Compound; Case; Functional; Remark; Energy relative to AbA BcA stacking [meV per unit cell]
parallel bilayer of SnS2 on H-MoTe2 in AbA CaB stacking; stacking listed bottom to top, anions in uppercase, layers strained to a common in-plane lattice constant; HSE06-D3(BJ) on r2SCAN+rVV10 geometries; "not checked against measurements; sensitive to the layer spacing, which this method didn't relax"; 36.88
parallel bilayer of PtS2 on H-MoTe2 midway between AbA BcA and AbA CaB stacking; stacking listed bottom to top, anions in uppercase, layers strained to a common in-plane lattice constant; RPA@PBEsol on r2SCAN+rVV10 geometries; "not checked against measurements; sensitive to the layer spacing, which this method didn't relax"; 27.91